{"formula": "P42/nmc ZrO2(100) on a F-43m ZnS(100) substrate", "xc": "r2SCAN+rVV10 with HSE06 band edges", "valence offset (film less substrate) [eV]": -2.24, "conduction offset (film less substrate) [eV]": 0.0468}
{"formula": "P42/nmc ZrO2(100) on a F-43m BN(110) substrate", "xc": "r2SCAN+rVV10 with HSE06 band edges", "valence offset (film less substrate) [eV]": -1.67, "conduction offset (film less substrate) [eV]": -1.77}